At the DFT (PBEsol) level, ScAl₂In₃Se₆ in Cm shows an average distance from Sc to its 6 nearest neighbors of 2.696 Å and an average distance from Al to its 6 nearest neighbors of 2.573 Å.
At the rSCAN level, CaAl₂S₄ in I422 (remark: doubtful: it includes the strain energy of another functional's geometry) shows a ΔEf of -1.62 eV per atom.
At the PET-OMat-S (machine-learned potential) level, GaWCN in P3m1 shows a V/N of 12.5 Å³ per atom.
According to HSE06+D3(BJ), PtV₂S₄Se₂ in C2/m (at the lattice parameters of PtNb₂S₄Se₂) has a calculated band gap Eg of 0.00 eV.